Simulation summary

Task: estimate the PET-OMAD-S+D3(BJ) (machine-learned potential) result for rhombohedral Ga2Al3As2Sb3 (R3m).
Answer: volume 26 Å³ per atom

Task: estimate the PBEsol result for tetragonal BaPb3S4 (P4/mmm).
Answer: volume 27 Å³ per atom

Q: What does r²SCAN give for triclinic Ag4Al3GaSe8 (P1)?
A: The volume is 25 Å³ per atom.

Task: estimate the r²SCAN result for tetragonal LiAl4InS4Se4 (P-42m).
Answer: volume 23 Å³ per atom

Q: What does rVV10 give for rhombohedral FeRu2B3 (R32)?
A: The volume is 10 Å³ per atom.

Q: What does BEEF-vdW give for orthorhombic Ru3RhAl8 (Immm)?
A: The volume is 14 Å³ per atom.

Q: What does EAM (force field) give for Ta3Ag2 (I4/mmm) (remark: doubtful: it relaxed to a cell whose proportions differ from the given one's by over 8%)?
A: The volume is 18 Å³ per atom.

Q: What does PBEsol give for monoclinic NiPt3Si4 (Pm)?
A: The volume is 14 Å³ per atom.

Q: What does MACE-MPA-0 (machine-learned potential) give for MgCu2SiTeS3 (Pmn21)?
A: The volume is 21 Å³ per atom.

Task: estimate the HSE06 result for monoclinic ZrAlNb2C3 (Cm).
Answer: volume 13 Å³ per atom

Q: What does MS-PBEl give for tetragonal ordered BaTe0.5Se0.5 (P4/mmm)?
A: The volume is 36 Å³ per atom.

Task: estimate the PET-OMat-S (machine-learned potential) result for Tl2ReCl2Br4 (C2/m) (remark: not the ground state).
Answer: volume 32 Å³ per atom

Q: What does r²SCAN give for YSc2Pd3 (P4/mmm)?
A: The volume is 19 Å³ per atom.

Task: estimate the r²SCAN result for tetragonal ordered In0.8Al0.2Sb (I-4m2).
Answer: volume 34 Å³ per atom

Q: What does r²SCAN give for monoclinic Ca3Bi3As2PS3 (Cm)?
A: The volume is 26 Å³ per atom.

Q: What does r2SCAN+SOC give for Mg5AgIn4 (P4/mmm)?
A: The volume is 22 Å³ per atom.